r2SCAN ΔSCF on r2SCAN+rVV10 geometries run on (101) surface of α-cristobalite SiO₂ with a single-silanol density of 4.9 nm⁻², C atom (in C4H11NSi; bonded to 3 H and N) of the adsorbed product of the step O-SiMe2(NMe2)* + H → O-SiMe2(NMeCH2)* + H2 (earlier: SiMe2(NMe2)2 binds at O-H and loses NMe2 as HNMe2), θ = 0.61 nm⁻² (remark: not checked against measurements; the product may have lower forms) finished: ΔEb(C 1s) vs. C bound to 3 H and one N in gaseous (CH3)2Si[N(CH3)2]2 = 0.21 eV
HSE06 ΔSCF on r2SCAN+rVV10 geometries run on fluorine-terminated m-HfO₂(001) with a bridging F density of 7.6 nm⁻², C atom (bonded to 3 H and N; one of 2 alike) of intact adsorbed SiMe3(NMe2), θ = 0.95 nm⁻² (remark: not checked against measurements; one of several forms of this termination; the surface is metastable, as it has a lower form) finished: binding-energy offset of the C 1s XPS peak from that of C bonded to 3 H and one N in gas-phase N-(trimethylsilyl)dimethylamine = -0.20 eV